Calculated properties

Compound	Symmetry	Method	Result
Ca3Ga5	#63	r2SCAN	magnetic moment 0.00 μB/atom
Hf3NbC4	#166	r2SCAN	magnetic moment 0.00 μB/atom
anti-K2NiF4-type Ca4Bi2O	-	diffusion Monte Carlo on cohesion (with LDA's fixed nodes)	cohesive energy by diffusion Monte Carlo 3.85 eV per atom
(310)-oriented columbite-type NiV2O6 surface	#60	r²SCAN+U	surface energy 0.80 J/m2